compound	case	method	remark	isotropic component of the aluminum-27 hyperfine interaction [MHz]	²⁷Al anisotropic hyperfine constant b (A∥ = a + 2b) [MHz]
aluminum nitride	oxygen–hafnium complex (O_N–Hf_Al), charge -1, spin 1/2, about Cs symmetry, nucleus: Al with 3 N at 1.94 to 1.96 Å, 2.7 Å from the atom with the most spin	HSE06	the isotropic part lacks core polarization	-94.7	-6.37
α-alumina	substitutional technetium on the aluminum site (Tc_Al), charge +1, spin 3/2, about C3 symmetry, nucleus: Al with 6 O at 1.82 to 2.01 Å, 2.86 Å from the atom with the most spin, mean of 3 alike	DD-PBE0 on HSE06 geometries	the isotropic part lacks core polarization	4.89	0.85